DFT results

When Ba3Ga4O9 in P-1 is calculated with PBE0, the atomic volume is 17 Å^3/atom.
When spinel CdFe2O4 in Fd-3m (gap: HSE06, wavelength: 589, thickness: 30) is calculated with r2SCAN+U with independent particles and HSE06's gap, where absorption reaches 1 per μm (remark: by direct transitions alone, 0.08 eV above the indirect gap), the optical absorption edge taken at α = 1 μm⁻¹ is 3.47 eV.